Computed values

reaction 1/2 [CoCl2]2(g) + 5/3 SiH3CH3(g) → CoSi(s) + 2/3 SiCl3CH3(g) + 5/2 H2(g) + CH3(g) | optB88-vdW//rev-vdW-DF2 (remark: this method missed its lab check, putting depositions too far uphill) | ZPE-uncorrected reaction energy (electronic energies only): -1.32 eV | ΔrG at 200 °C, pi = 1 bar for every gas: -2.34 eV | ΔrG at 300 °C, pi = 1 bar for every gas: -2.52 eV | ΔrG at 400 °C, pi = 1 bar for every gas: -2.70 eV
reaction 3 Ir(acac)3(g) + 1/2 Si2Cl6(g) + 15 H2(g) → Ir3Si(s) + 9 CH3CHCH2(g) + 9 CH2CO(g) + 3 HCl(g) + 9 H2O(g), acac: acetylacetonate | r2SCAN+rVV10//rev-vdW-DF2 (remark: this method missed its lab check, putting depositions too far uphill) | ZPE-uncorrected reaction energy (electronic energies only): 9.85 eV | ΔrG at 200 °C, pi = 1 bar for every gas: -1.62 eV | ΔrG at 300 °C, pi = 1 bar for every gas: -4.14 eV | ΔrG at 400 °C, pi = 1 bar for every gas: -6.58 eV
Rh(CH2CHCH2)3(g) + 29/3 O2(g) → Rh(s) + 9 CO2(g) + 37/6 H2(g) + 4/3 H2O(g) | rev-vdW-DF2 (remark: this method missed its lab check, putting depositions too far uphill) | ZPE-uncorrected reaction energy (electronic energies only): -39.48 eV | ΔrG at 200 °C, pi = 1 bar for every gas: -43.37 eV | ΔrG at 300 °C, pi = 1 bar for every gas: -44.02 eV | ΔrG at 400 °C, pi = 1 bar for every gas: -44.68 eV
reaction MoH2(EtCp)2(g) + 2 NH3(g) → Mo(s) + 6 C2H4(g) + 2 HCN(g) | RPBE//rev-vdW-DF2 (remark: this method missed its lab check, putting depositions too far uphill) | ZPE-uncorrected reaction energy (electronic energies only): 4.82 eV | ΔrG at 200 °C, pi = 1 bar for every gas: 0.25 eV | ΔrG at 300 °C, pi = 1 bar for every gas: -0.62 eV | ΔrG at 400 °C, pi = 1 bar for every gas: -1.47 eV
reaction IrCl(CO)3(g) + SiHCl3(g) + 3/2 H2(g) → IrSi(s) + 3 CO(g) + 4 HCl(g) | rev-vdW-DF2 (remark: this method missed its lab check, putting depositions too far uphill) | ZPE-uncorrected reaction energy (electronic energies only): 2.83 eV | ΔrG at 200 °C, pi = 1 bar for every gas: 0.37 eV | ΔrG at 300 °C, pi = 1 bar for every gas: -0.11 eV | ΔrG at 400 °C, pi = 1 bar for every gas: -0.58 eV
the reaction 17/4 IrSi(s) + Ir(Me-amd)(CO)2(g) → 7/4 Ir3Si(s) + 1/2 Si3N4(s) + SiO2(s) + 15/4 C(s) + 9/4 CH4(g), Me-amd: N,N'-dimethylacetamidinate | optB88-vdW//rev-vdW-DF2 (remark: this method missed its lab check, putting depositions too far uphill) | ZPE-uncorrected reaction energy (electronic energies only): -9.03 eV | ΔrG at 200 °C, pi = 1 bar for every gas: -8.93 eV | ΔrG at 300 °C, pi = 1 bar for every gas: -8.88 eV | ΔrG at 400 °C, pi = 1 bar for every gas: -8.83 eV
reaction Nb(N(CH3)2)5(g) + 2 SiH4(g) → NbSi2(s) + 5 CH3NCH2(g) + 13/2 H2(g) | rev-vdW-DF2 (remark: this method missed its lab check, putting depositions too far uphill) | ZPE-uncorrected reaction energy (electronic energies only): 4.53 eV | ΔrG at 200 °C, pi = 1 bar for every gas: -2.09 eV | ΔrG at 300 °C, pi = 1 bar for every gas: -3.27 eV | ΔrG at 400 °C, pi = 1 bar for every gas: -4.46 eV
reaction Ru(acac)3(g) + 9 H2O(g) → Ru(s) + 15 CO(g) + 39/2 H2(g), acac: acetylacetonate | r2SCAN+rVV10//rev-vdW-DF2 (remark: this method missed its lab check, putting depositions too far uphill) | ZPE-uncorrected reaction energy (electronic energies only): 27.14 eV | ΔrG at 200 °C, pi = 1 bar for every gas: 6.59 eV | ΔrG at 300 °C, pi = 1 bar for every gas: 3.27 eV | ΔrG at 400 °C, pi = 1 bar for every gas: -0.09 eV
the reaction Al(CH3)3(g) + CoCl2(g) → CoAl(s) + 1/2 C2H6(g) + 2 CH3Cl(g) | rev-vdW-DF2 (remark: this method missed its lab check, putting depositions too far uphill) | ZPE-uncorrected reaction energy (electronic energies only): -2.67 eV | ΔrG at 200 °C, pi = 1 bar for every gas: -2.33 eV | ΔrG at 300 °C, pi = 1 bar for every gas: -2.28 eV | ΔrG at 400 °C, pi = 1 bar for every gas: -2.22 eV
the reaction W((CH3)3CN)2(N(CH3)2)2(g) + 2 SiH4(g) → WSi2(s) + 2 CH3C(CH2)CH3(g) + 2 CH3NCH2(g) + 3 H2(g) + 2 NH3(g) | r2SCAN+rVV10//rev-vdW-DF2 (remark: this method missed its lab check, putting depositions too far uphill) | ZPE-uncorrected reaction energy (electronic energies only): 1.43 eV | ΔrG at 200 °C, pi = 1 bar for every gas: -2.90 eV | ΔrG at 300 °C, pi = 1 bar for every gas: -3.75 eV | ΔrG at 400 °C, pi = 1 bar for every gas: -4.60 eV
reaction 2 Ru(dmbd)(CO)3(g) + 9 SiH2Cl2(g) → Ru2Si3(s) + 6 SiHCl3(g) + 4 CH3CCH(g) + 6 CO(g) + 8 H2(g), dmbd: 2,3-dimethylbutadiene | optB88-vdW//rev-vdW-DF2 (remark: this method missed its lab check, putting depositions too far uphill) | ZPE-uncorrected reaction energy (electronic energies only): 9.85 eV | ΔrG at 200 °C, pi = 1 bar for every gas: 0.31 eV | ΔrG at 300 °C, pi = 1 bar for every gas: -1.41 eV | ΔrG at 400 °C, pi = 1 bar for every gas: -3.13 eV
reaction Ni(iPr-amd)2(g) + 2/3 Si3H8(g) → NiSi2(s) + 2 CH3CH(CH3)NC(CH3)NC(CH3)CH3(g) + 11/3 H2(g), iPr-amd: N,N'-diisopropylacetamidinate | rev-vdW-DF2 (remark: this method missed its lab check, putting depositions too far uphill) | ZPE-uncorrected reaction energy (electronic energies only): -0.75 eV | ΔrG at 200 °C, pi = 1 bar for every gas: -3.74 eV | ΔrG at 300 °C, pi = 1 bar for every gas: -4.27 eV | ΔrG at 400 °C, pi = 1 bar for every gas: -4.80 eV
reaction 3 Ir(EtCp)(cod)(g) + 5 SiH2Cl2(g) → Ir3Si5(s) + 3 cyclo[C(CHCH3)CHCHCHCH](g) + 3 CHCCCH(g) + 6 C2H2(g) + 21/2 H2(g) + 10 HCl(g), cod: 1,5-cyclooctadiene | optB88-vdW//rev-vdW-DF2 (remark: this method missed its lab check, putting depositions too far uphill) | ZPE-uncorrected reaction energy (electronic energies only): 34.29 eV | ΔrG at 200 °C, pi = 1 bar for every gas: 13.21 eV | ΔrG at 300 °C, pi = 1 bar for every gas: 9.52 eV | ΔrG at 400 °C, pi = 1 bar for every gas: 5.79 eV
reaction TiCl4(g) + 52/9 [Al(CH3)2Cl]2(g) + 13/2 H2(g) → Al3Ti(s) + 13/9 Al(CH3)3(g) + 52/9 Al(CH3)Cl2(g) + 4/3 AlCl3(g) + 13 CH4(g) | optB88-vdW//rev-vdW-DF2 (remark: this method missed its lab check, putting depositions too far uphill) | ZPE-uncorrected reaction energy (electronic energies only): -0.07 eV | ΔrG at 200 °C, pi = 1 bar for every gas: -4.73 eV | ΔrG at 300 °C, pi = 1 bar for every gas: -5.82 eV | ΔrG at 400 °C, pi = 1 bar for every gas: -6.86 eV
the reaction Ru(dmbd)(CO)3(g) + 3 [Al(N(CH3)2)3]2(g) → RuAl6(s) + dmbd(g) + 9 HN(CH3)2(g) + 9 CH3NCH2(g) + 3 CO(g), dmbd: 2,3-dimethylbutadiene | rev-vdW-DF2 (remark: this method missed its lab check, putting depositions too far uphill) | ZPE-uncorrected reaction energy (electronic energies only): 21.48 eV | ΔrG at 200 °C, pi = 1 bar for every gas: 5.81 eV | ΔrG at 300 °C, pi = 1 bar for every gas: 2.82 eV | ΔrG at 400 °C, pi = 1 bar for every gas: -0.16 eV
reaction TiCl4(g) + 7/2 [AlH(CH3)2]2(g) → TiAl2(s) + 4 Al(CH3)2Cl(g) + AlH2(CH3)(g) + 5 CH4(g) | r2SCAN+rVV10//rev-vdW-DF2 (remark: this method missed its lab check, putting depositions too far uphill) | ZPE-uncorrected reaction energy (electronic energies only): -1.35 eV | ΔrG at 200 °C, pi = 1 bar for every gas: -4.69 eV | ΔrG at 300 °C, pi = 1 bar for every gas: -5.40 eV | ΔrG at 400 °C, pi = 1 bar for every gas: -6.10 eV
reaction 74/7 Ni2Si(s) + Ni(tmeda)Cl2(g) → 5/7 Ni31Si12(s) + 1/2 Si3N4(s) + 2 C(s) + 1/2 SiCl4(g) + 4 CH4(g), tmeda: tetramethylethylenediamine | RPBE//rev-vdW-DF2 (remark: this method missed its lab check, putting depositions too far uphill) | ZPE-uncorrected reaction energy (electronic energies only): -4.91 eV | ΔrG at 200 °C, pi = 1 bar for every gas: -7.65 eV | ΔrG at 300 °C, pi = 1 bar for every gas: -8.13 eV | ΔrG at 400 °C, pi = 1 bar for every gas: -8.60 eV
reaction 3 RhF6(g) + 17/4 Si2H6(g) → Rh3Si4(s) + 9/2 SiF4(g) + 51/4 H2(g) | r2SCAN+rVV10//rev-vdW-DF2 (remark: this method missed its lab check, putting depositions too far uphill) | ZPE-uncorrected reaction energy (electronic energies only): -53.23 eV | ΔrG at 200 °C, pi = 1 bar for every gas: -58.29 eV | ΔrG at 300 °C, pi = 1 bar for every gas: -59.25 eV | ΔrG at 400 °C, pi = 1 bar for every gas: -60.23 eV
IrH(PF3)4(g) + 1/4 HCHO(g) → Ir(s) + 4 PF3(g) + 1/4 CH4(g) + 1/4 H2O(g) | RPBE//rev-vdW-DF2 (remark: this method missed its lab check, putting depositions too far uphill) | ZPE-uncorrected reaction energy (electronic energies only): 1.13 eV | ΔrG at 200 °C, pi = 1 bar for every gas: -1.52 eV | ΔrG at 300 °C, pi = 1 bar for every gas: -2.03 eV | ΔrG at 400 °C, pi = 1 bar for every gas: -2.53 eV
reaction 1/2 IrSi(s) + Ir(CH2CHCH2)3(g) → 1/2 Ir3Si(s) + 21/4 C(s) + 15/4 CH4(g) | RPBE//rev-vdW-DF2 (remark: this method missed its lab check, putting depositions too far uphill) | ZPE-uncorrected reaction energy (electronic energies only): -5.10 eV | ΔrG at 200 °C, pi = 1 bar for every gas: -6.82 eV | ΔrG at 300 °C, pi = 1 bar for every gas: -7.14 eV | ΔrG at 400 °C, pi = 1 bar for every gas: -7.46 eV
reaction MoO2Cl2(g) + 5 SiH2I2(g) → MoSi2(s) + SiCl2(g) + 2 SiO(g) + 5 H2(g) + 5 I2(g) | optB88-vdW//rev-vdW-DF2 (remark: this method missed its lab check, putting depositions too far uphill) | ZPE-uncorrected reaction energy (electronic energies only): 8.28 eV | ΔrG at 200 °C, pi = 1 bar for every gas: 4.14 eV | ΔrG at 300 °C, pi = 1 bar for every gas: 3.35 eV | ΔrG at 400 °C, pi = 1 bar for every gas: 2.56 eV
the reaction Co(iPr-amd)2(g) + 2 SiH4(g) → CoSi2(s) + 2 CH3CCH(g) + 4 CH3CN(g) + C2H4(g) + 9 H2(g), iPr-amd: N,N'-diisopropylacetamidinate | rev-vdW-DF2 (remark: this method missed its lab check, putting depositions too far uphill) | ZPE-uncorrected reaction energy (electronic energies only): 8.59 eV | ΔrG at 200 °C, pi = 1 bar for every gas: -2.19 eV | ΔrG at 300 °C, pi = 1 bar for every gas: -4.06 eV | ΔrG at 400 °C, pi = 1 bar for every gas: -5.94 eV
reaction NiCp(NO)(g) + 4 SiHCl3(g) + 4 H2(g) → NiSi(s) + CpH(g) + 3 SiCl2(g) + 6 HCl(g) + NH3(g) + H2O(g) | RPBE//rev-vdW-DF2 (remark: this method missed its lab check, putting depositions too far uphill) | ZPE-uncorrected reaction energy (electronic energies only): 4.28 eV | ΔrG at 200 °C, pi = 1 bar for every gas: 2.03 eV | ΔrG at 300 °C, pi = 1 bar for every gas: 1.50 eV | ΔrG at 400 °C, pi = 1 bar for every gas: 0.98 eV
RuF5(g) + 9/2 SiHCl3(g) → RuSi(s) + 9/4 SiCl4(g) + 5/4 SiF4(g) + 9/2 HCl(g) | r2SCAN+rVV10//rev-vdW-DF2 (remark: this method missed its lab check, putting depositions too far uphill) | ZPE-uncorrected reaction energy (electronic energies only): -8.53 eV | ΔrG at 200 °C, pi = 1 bar for every gas: -9.66 eV | ΔrG at 300 °C, pi = 1 bar for every gas: -9.88 eV | ΔrG at 400 °C, pi = 1 bar for every gas: -10.10 eV